Simulation summary

[r2SCAN+rVV10] alpha-lanthanum disulfide (P2_1/c, No. 14): magnetic moment per atom = 0.00 μB/atom
[DFT-r2SCAN] NbW3 (P4/mmm): magnetic moment per atom = 0.00 μB/atom
[DFT-r2SCAN] Na3RhSi (P4/nmm, No. 129): magnetic moment per atom = 0.00 μB/atom
[DFT-r2SCAN] Hf2TcRh (Fm-3m, No. 225): magnetic moment per atom = 0.00 μB/atom
[DFT-r2SCAN] Co2TaAl (Fm-3m): magnetic moment per atom = 0.50 μB/atom [measured: saturation moment per atom = 0.375 μB (L2_1)]
[HSE06+D3] WMoTe4 (P-6m2, No. 187): magnetic moment per atom = 0.00 μB/atom
[DFT-r2SCAN] Li5AgSi2 (P-4m2): magnetic moment per atom = 0.00 μB/atom
[DFT-r2SCAN] Ca3La(BO3)3 (Ama2): magnetic moment per atom = 0.00 μB/atom
[DFT-r2SCAN] RaPtO2 (Cmcm, No. 63): magnetic moment per atom = 0.00 μB/atom
[DFT-HSE06] Ta2Pt2GaAl (Pmmn): magnetic moment per atom = 0.00 μB/atom
[r2SCAN+rVV10] Ba2P7I (P21/m): magnetic moment per atom = 0.00 μB/atom
[DFT-r2SCAN] CsLuF4 (P4/nmm, No. 129): magnetic moment per atom = 0.00 μB/atom
[DFT-r2SCAN] CaVO2N (P4mm, No. 99): magnetic moment per atom = 0.00 μB/atom
[r2SCAN+rVV10] AgSrO2 (P4/mmm, No. 123): magnetic moment per atom = 0.00 μB/atom
[r2SCAN+rVV10] Y2CoRuI (P6_3mc, No. 186) (remark: the magnetic order is undecided): magnetic moment per atom = 0.38 μB/atom
[DFT-PBEsol] Li2MgGa2 (R-3m, No. 166): magnetic moment per atom = 0.00 μB/atom